{"formula": "Au4InSb2Sn", "sg": "Fmmm, orthorhombic", "xc": "PBEsol", "volume [Å³/atom]": 22.5}
{"formula": "rhombohedral antimony", "case": "Mg on a lattice site (Mg(Sb)), 1-in-32 replacement", "xc": "v2-sregTM", "mean density of states in a window of roughly ±0.4 eV centred on EF [states/eV per atom]": 0.220}
{"formula": "CoCrP", "sg": "Pnma, orthorhombic", "xc": "r²SCAN", "net spin moment [μB/atom]": 1.15}
{"formula": "CuGa3Gd", "sg": "I4mm, tetragonal", "case": "(100) surface plane, thickness t = 4.1 Å", "xc": "PBEsol+SOC", "surface energy σ [J/m^2]": 1.23}
{"formula": "AlAs4BGa2", "sg": "R3m, rhombohedral", "xc": "r2SCAN+D4", "enthalpy of formation [eV/atom]": -0.25}
{"formula": "AgAuInPd", "sg": "P42/mmc, tetragonal", "xc": "HSE06", "mean density of states in a window of roughly ±0.4 eV centred on EF [states/eV per atom]": 0.296}
{"formula": "orthorhombic inverse perovskite OSiSr3", "case": "(001) surface plane, thickness t = 10.6 Å", "xc": "r2SCAN+D4", "electron affinity χ [eV]": 1.61}
{"formula": "Ge2RuW", "sg": "Fm-3m, cubic", "case": "neutral antisite W on the Ru sublattice (W(Ru)), 32-atom cell, chemical potentials of the pure elements", "xc": "PET-OMat-S (machine-learned potential)", "defect formation enthalpy ΔHf [eV]": 0.59}
{"formula": "Ca2Ir2GaSi", "sg": "P4mm", "case": "Mg substituting for Ca (8-fold site), 1 in 8", "xc": "r²SCAN", "length of lattice vector a [angstrom]": 4.180, "length of lattice vector c [angstrom]": 6.879, "mean dopant–neighbour distance over the 8 closest atoms [angstrom]": 2.924, "ΔV_atom/V_atom [%]": -1.591}
{"formula": "AlAu2Fe7Zr2", "sg": "P21, monoclinic", "case": "middle one of the dopant pairs", "xc": "HISS", "remark": "doubtful: it includes the strain energy of another functional's geometry", "binding energy Eb of the defect pair (negative for attraction) [eV]": 0.130}
{"formula": "Al2N3Ti5", "sg": "R-3m, rhombohedral", "case": "neutral antisite Al on the Ti sublattice (Al(Ti)) (site 2 of 3), 40-atom host supercell", "xc": "LDA", "mean density of states in a window of roughly ±0.4 eV centred on EF [states/eV per atom]": 0.453}
{"formula": "In3Ga3N5As", "sg": "Cm", "case": "C substituting for N (site 4 of 5), 1 in 15", "xc": "PBEsol", "remark": "doubtful", "substitutional energy [eV]": 1.22}
{"formula": "AgCu3Hf2P4", "sg": "Cm, monoclinic", "xc": "PBEsol", "calculated electronic band gap [eV]": 0.00}
{"formula": "WZn6", "sg": "Fm-3m, cubic", "case": "Cr on the W site (Cr(W)), 1-in-4 replacement", "xc": "LDA", "remark": "doubtful", "mean density of states in a window of roughly ±0.4 eV centred on EF [states/eV per atom]": 0.385, "total spin magnetic moment of the cell [μB]": 1.541}
{"formula": "C4Hf5N", "case": "thin film exposing the (100) face, ≈11-Å-thick layer, film plane {310} in the underlying cubic frame", "xc": "r²SCAN", "work function φ [eV]": 3.41}
{"formula": "Ag2CdSiSeTe3", "sg": "Cm", "xc": "GW (G0W0 from r2SCAN)", "calculated electronic band gap [eV]": 1.11}